Task: estimate the r2SCAN result for Sc7B8O3 [No. 187].
Answer: atomic volume 10.4 Å³ per atom